Simulation summary

DFT-r2SCAN run on γ′-vanadium pentoxide, element: Li finished: average binding energy of interstitial Li = 3.61 eV, V_avg for Li intercalation = 3.61 V, volume expansion upon Li insertion = -1.3 %, moles of Li atoms taken up per mole of host formula units = 0.5, energy above competing phases after full Li insertion = 1 meV atom⁻¹